Computed values

Within DFT-r2SCAN, substitutional In on the Ga site (site 3 of 3) in La$_2$IrPt$_3$Ga$_4$ (space group C222, orthorhombic) (1 in 12) is found to have an average DOS within approximately ±0.4 eV of the Fermi level of 0.542 states/eV per atom.

Y2HfN3 (space group P-3m1) was studied in MS1, where its average DOS within approximately ±0.4 eV of the Fermi level equals 0.181 states/eV per atom.

A neutral Al monovacancy (12-fold site) in AgGa$_4$Al$_3$ (space group P$\bar{1}$, triclinic) (32-atom cell) was studied in DFT-r2SCAN, where its average DOS within approximately ±0.4 eV of the Fermi level equals 0.370 states/eV per atom.

Substitutional Hf on the Ti site in Ti$_2$Ni$_3$Si$_4$ (space group P2$_1$/c, monoclinic) (1 in 8) was studied in r²SCAN-L, where its average DOS within approximately ±0.4 eV of the Fermi level equals 0.460 states/eV per atom.